an O vacancy in amorphous In-Zn oxide (In:Zn = 1:2), Fermi level at the conduction band minimum, against ½O2 by HSE06 (relaxed in HSE06) (remark: a learned potential made the glass; not checked against measurements) → σ_Ef at the most stable site, over samples, q = +2 0.24 eV
H_i in a-In-Sn-O (In:Sn = 9:1), Fermi level at the conduction band edge, relative to ½H2 by HSE06 (remark: a learned potential made the glass; not checked against measurements) → σ_Ef at the most stable site, over samples, q = +1 0.20 eV, SD over samples of E_f at the most stable site (q = -1, hydride only at q = -1) 0.18 eV